Computed values

r2SCAN+rVV10 gives F-43m ZnSe(110) on Pmc21 AlGaN2(100) [wurtzite (11-20)] a work of separation W_sep of 0.780 J/m², a shortest interatomic distance across the interface of 2.02 Å and an interface dipole of 0.131 eV. r2SCAN+rVV10 predicts that P-4m2 InGaP2(112) [zincblende (110)] on P-4m2 Si3Ge(112) [diamond structure (110)] has a work of separation W_sep of 2.56 J/m², a shortest interatomic distance across the interface of 2.26 Å and an interface dipole of -0.222 eV. r2SCAN+rVV10 with HSE06 band edges predicts that cubic SrTiO₃(100) on a brownmillerite Ba₂In₂O₅(100) substrate has a barrier height for holes going from SrTiO₃ to Ba₂In₂O₅ of -1.08 eV and a barrier height for electrons going from Ba₂In₂O₅ to SrTiO₃ of 0.0770 eV. a dielectric-dependent hybrid+SOC gives AgNbO3/BiAl0.25Sc0.75O3 on LaAl0.75Sc0.25O3(001) (remark: this method failed a lab check: barrier for electrons) a barrier height for electrons going from AgNbO₃ to BiAl₀.₂₅Sc₀.₇₅O₃ of 1.40 eV. r2SCAN+rVV10 predicts that a hcp Os(101̄1)/fcc Cu(100) stack, fit 4 has a work of separation W_sep of 4.58 J/m², a shortest interatomic distance across the interface of 2.53 Å and a V_CPD of 0.838 eV. r2SCAN+rVV10 predicts that a trigonal Sb₂Te(0001)/monoclinic TaSb₂(201̄) stack has a work of separation W_sep of 0.510 J/m², a shortest interatomic distance across the interface of 3.10 Å and a V_CPD of -0.821 eV. r2SCAN+rVV10 gives C2/c Nb2O5(100) on I4122 CdAs2(100), fit 2 a work of separation W_sep of 0.499 J/m², a shortest interatomic distance across the interface of 2.31 Å and an interface dipole of 0.659 eV. r2SCAN+rVV10 with HSE06 band edges predicts that the Ru(0001)/CaF₂(111) interface has an n-type Schottky barrier height of 3.52 eV. r2SCAN+rVV10 gives a bcc Ta(110)/C15 YPt₂(110) stack a work of separation W_sep of 4.29 J/m², a shortest interatomic distance across the interface of 2.49 Å and a V_CPD of 0.575 eV. r2SCAN+rVV10 with HSE06 band edges predicts that monoclinic Zn₃Mo₂O₉(001) on an α-Li₃N(101̄0) substrate has a barrier height for holes going from Zn₃Mo₂O₉ to Li₃N of -2.88 eV and a barrier height for electrons going from Li₃N to Zn₃Mo₂O₉ of -0.477 eV. r2SCAN+rVV10 with HSE06 band edges predicts that Cu(001) on WO3(001) (monoclinic tungsten trioxide structure) has an n-type Schottky barrier height of 0.274 eV. r2SCAN+rVV10 with HSE06 band edges gives cubic Li₂AgSb(110) on an orthorhombic InOF(011) substrate a barrier height for holes going from Li₂AgSb to InOF of 3.84 eV and a barrier height for electrons going from InOF to Li₂AgSb of 1.36 eV. r2SCAN predicts that YMnSi [Pnma] has a ρ of 4.96 g cm⁻³, a signed distance to the hull of all other phases (positive above) of 16 meV atom⁻¹, a cohesion energy of 4.66 eV/atom and a DOS at the Fermi level of 0.79 per eV per atom. r2SCAN+rVV10 with HSE06 band edges gives orthorhombic Ca₃GeO(011) on a hexagonal MoSe₂(0001) substrate, fit 2 a barrier height for holes going from Ca₃GeO to MoSe₂ of 1.11 eV and a barrier height for electrons going from MoSe₂ to Ca₃GeO of 0.315 eV. r2SCAN+rVV10 with HSE06 band edges gives Ruddlesden-Popper Ca₃Ti₂O₇(100) on a pyroxene-type BiGaO₃(001) substrate a barrier height for holes going from Ca₃Ti₂O₇ to BiGaO₃ of -1.27 eV and a barrier height for electrons going from BiGaO₃ to Ca₃Ti₂O₇ of -0.175 eV. HSE06 with r2SCAN's spin-orbit shift gives GeBi2Te4 on SnS a theoretical band gap of SnS of 2.13 eV.